Simulation summary

Within MEAM (force field), FeCo15Ni4 (space group P4/mmm) is found to have a G_H of 94.49 GPa, an isotropic Young's modulus in the Voigt–Reuss–Hill (VRH) scheme of 246.5 GPa, an elastic stiffness c11 of 300.4 GPa, an elastic stiffness c12 of 166.6 GPa, an elastic stiffness c13 of 164.1 GPa and an elastic stiffness c33 of 301.4 GPa.
Within PET-MAD-S 1.6 (machine-learned potential), Hf6ZnBi2 (space group P-62m) is found to have a G_H of 52.87 GPa, an isotropic Young's modulus in the Voigt–Reuss–Hill (VRH) scheme of 136.2 GPa, an elastic stiffness c11 of 180.1 GPa, an elastic stiffness c12 of 79.83 GPa, an elastic stiffness c13 of 77.82 GPa and an elastic stiffness c33 of 139.4 GPa.
BaCrMoO6 (space group No. 8) was studied in MACE-MPA-0 (machine-learned potential) (remark: doubtful: it relaxed to a cell whose proportions differ from the given one's by over 8%), where its G_H equals 11.32 GPa, its isotropic Young's modulus in the Voigt–Reuss–Hill (VRH) scheme equals 31.53 GPa, its ν_H equals 0.393, its v_L (polycrystal) equals 4.258 km/s, its S-wave velocity of the polycrystalline material equals 1.790 km/s and its Debye characteristic temperature from elastic data equals 222.3 K.
InAlTe2 (space group No. 140) was studied in SevenNet-l3i5 (machine-learned potential), where its G_H equals 7.41 GPa, its isotropic Young's modulus in the Voigt–Reuss–Hill (VRH) scheme equals 19.17 GPa, its ν_H equals 0.293, its v_L (polycrystal) equals 2.236 km/s, its S-wave velocity of the polycrystalline material equals 1.209 km/s and its Debye characteristic temperature from elastic data equals 125.9 K.
Within rVV10, C7H8N4Se (space group No. 4) is found to have a G_H of 5.46 GPa, an isotropic Young's modulus in the Voigt–Reuss–Hill (VRH) scheme of 14.39 GPa and a ν_H of 0.318.
Within GGA-PBEsol, Ba2SrPbS4 (space group No. 10) is found to have a G_H of 27.97 GPa, an isotropic Young's modulus in the Voigt–Reuss–Hill (VRH) scheme of 70.97 GPa, a ν_H of 0.269, a v_L (polycrystal) of 4.200 km/s and a S-wave velocity of the polycrystalline material of 2.362 km/s.
Within PET-MAD-S 1.6+D3(BJ) (machine-learned potential), Ca3AsBrCl2 (space group No. 123) is found to have a G_H of 28.02 GPa, an isotropic Young's modulus in the Voigt–Reuss–Hill (VRH) scheme of 67.98 GPa, an elastic stiffness c11 of 94.93 GPa, an elastic stiffness c12 of 9.80 GPa, an elastic stiffness c13 of 11.18 GPa and an elastic stiffness c33 of 101.6 GPa.
GeRuSi (space group No. 62) was studied in PET-OMat-S (machine-learned potential), where its G_H equals 80.11 GPa, its isotropic Young's modulus in the Voigt–Reuss–Hill (VRH) scheme equals 204.5 GPa, its ν_H equals 0.276, its v_L (polycrystal) equals 5.908 km/s, its S-wave velocity of the polycrystalline material equals 3.285 km/s and its Debye characteristic temperature from elastic data equals 441.2 K.
Within GGA-PBEsol, Cs2YScS4 (space group No. 164) is found to have a G_H of 28.44 GPa, an isotropic Young's modulus in the Voigt–Reuss–Hill (VRH) scheme of 71.25 GPa, an elastic stiffness c11 of 82.90 GPa, an elastic stiffness c12 of 29.20 GPa and an elastic stiffness c13 of 27.34 GPa.
Ni2AgAl5 (space group No. 44) was studied in EAM (force field) (remark: doubtful: it relaxed to a cell whose proportions differ from the given one's by over 8%), where its G_H equals 36.29 GPa, its isotropic Young's modulus in the Voigt–Reuss–Hill (VRH) scheme equals 97.31 GPa, its ν_H equals 0.341, its v_L (polycrystal) equals 5.578 km/s, its S-wave velocity of the polycrystalline material equals 2.740 km/s and its Debye characteristic temperature from elastic data equals 367.7 K.
Ag2ZnSnS3Te (space group No. 8) was studied in MACE-MPA-0 (machine-learned potential), where its G_H equals 13.44 GPa, its isotropic Young's modulus in the Voigt–Reuss–Hill (VRH) scheme equals 36.52 GPa, its ν_H equals 0.358, its v_L (polycrystal) equals 3.473 km/s, its S-wave velocity of the polycrystalline material equals 1.631 km/s and its Debye characteristic temperature from elastic data equals 185.4 K.
NbRh6Ga (space group P4/mmm) was studied in PET-OMat-S (machine-learned potential), where its G_H equals 98.74 GPa, its isotropic Young's modulus in the Voigt–Reuss–Hill (VRH) scheme equals 258.2 GPa, its elastic stiffness c11 equals 379.8 GPa, its elastic stiffness c12 equals 109.6 GPa, its elastic stiffness c13 equals 182.2 GPa and its elastic stiffness c33 equals 306.4 GPa.
Ti2CoAl3 (space group No. 65) was studied in MACE-MPA-0 (machine-learned potential), where its G_H equals 62.92 GPa, its isotropic Young's modulus in the Voigt–Reuss–Hill (VRH) scheme equals 163.8 GPa, its ν_H equals 0.301, its v_L (polycrystal) equals 7.128 km/s, its S-wave velocity of the polycrystalline material equals 3.800 km/s and its Debye characteristic temperature from elastic data equals 512.9 K.
Within GGA-PBEsol, Ca2Ta2O7 (space group No. 227) is found to have a G_H of 102.2 GPa, an isotropic Young's modulus in the Voigt–Reuss–Hill (VRH) scheme of 251.7 GPa, an elastic stiffness c11 of 275.4 GPa, an elastic stiffness c12 of 96.94 GPa and an elastic stiffness c44 of 111.8 GPa.
Within LDA, NaAuTe (space group No. 194) is found to have a G_H of 15.65 GPa, an isotropic Young's modulus in the Voigt–Reuss–Hill (VRH) scheme of 41.92 GPa, an elastic stiffness c11 of 123.8 GPa, an elastic stiffness c12 of 81.78 GPa, an elastic stiffness c13 of 20.21 GPa and an elastic stiffness c33 of 29.93 GPa.
BaSrMgH6 (space group No. 156) was studied in r²SCAN, where its G_H equals 34.70 GPa, its isotropic Young's modulus in the Voigt–Reuss–Hill (VRH) scheme equals 82.01 GPa, its elastic stiffness c11 equals 93.48 GPa, its elastic stiffness c12 equals 15.81 GPa and its elastic stiffness c13 equals 21.73 GPa.